{"formula": "hexagonal LaPdSi (11-20) surface", "sg": "P63/mmc", "case": "4.2 Å slab", "xc": "GGA-PBEsol", "mean density of states in a window of roughly ±0.2 eV centred on E_F [states/eV per atom]": 1.250}
{"formula": "monoclinic PbSnSSe", "sg": "Pm", "xc": "r²SCAN", "calculated smallest direct gap [eV]": 1.288}
{"formula": "tetragonal NiIn2Te4", "sg": "I-4", "case": "Fe substitutional on Ni, 1 of 5 replaced", "xc": "HSE", "remark": "doubtful: the cells may be in different spin or electronic states, so their differences needn't come from the stated change", "energy of substitution [eV]": -6.07}
{"formula": "tetragonal La2Ir4CuGa3", "sg": "P-4m2", "case": "neutral Ga-on-Ir antisite (site 1 of 3), 30-atom supercell, elemental reference states", "xc": "N12", "remark": "doubtful: it includes the strain energy of another functional's geometry", "E_form [eV]": 0.54}
{"formula": "tetragonal Cu2ZnSnS4", "sg": "I-42m", "xc": "vdW-DF-cx", "VRH shear modulus G [GPa]": 28.43, "E_VRH [GPa]": 75.89, "single-crystal elastic constant C11 [GPa]": 98.21, "single-crystal elastic constant C12 [GPa]": 65.30, "single-crystal elastic constant C13 [GPa]": 64.97, "single-crystal elastic constant C33 [GPa]": 101.7}
{"formula": "Ga2S2Te", "sg": "Cc", "case": "(010) surface, 6.9 Å film", "xc": "GGA-PBEsol", "electron affinity [eV]": 4.48}
{"formula": "hexagonal Mn3Ge (10-11) surface", "sg": "P63/mmc", "case": "6.0 Å slab", "xc": "GGA-PBEsol", "remark": "doubtful", "specific surface energy [J/m²]": 2.43}
{"formula": "monoclinic K2Sn2S5", "sg": "C2/c", "case": "Cl substitutional on S (site 1 of 3), 1 of 20 replaced", "xc": "HSE03", "remark": "doubtful: the moment doesn't fit the electron count, so bands are partly filled on this k-mesh", "calculated largest E_g near the Fermi energy [eV]": 1.465, "calculated ε(lowest unoccupied) − ε(highest occupied) [eV]": 0.000, "cell spin magnetic moment [μ_B]": 0.506, "maximum spin magnetic moment on a single atom [μ_B]": 0.061, "lab value": "undoped K2Sn2S5 (monoclinic, C2/c): band gap = 2.36 eV"}